Simulation summary

Within LAK on r²SCAN geometries, an O atom (bonded to 1 In, 1 Ga and 1 Zn; 2.67 Å from the defect) at an O vacancy holding two H (charge 0; as two H on metals; the missing O was bonded to 3 In and 1 Ga; nearest metals Ga at 1.7 Å, In at 2.1 Å, In at 2.3 Å, In at 2.6 Å and Zn at 3.4 Å) in non-crystalline InGaZnO4 (remark: such values missed their lab check; a learned potential made the glass; the sign means little, as η is near 1) is found to have a quadrupole coupling C_Q of ¹⁷O of 4.96 MHz.